Computed values

Calculations on an isolated pair of neutral N and Rb atoms (lowest electronic state found, classical scattering by the repulsive part of the potential, Rb striking N at rest, by laboratory energy) with scalar-relativistic r2SCAN (remark: not checked against measurements) yield a nuclear stopping cross section (at 710 eV) of 442 eV Å², a nuclear stopping cross section (at 2131 eV) of 784 eV Å², a nuclear stopping cross section (at 7102 eV) of 1210 eV Å² and a nuclear stopping cross section (at 21305 eV) of 1580 eV Å².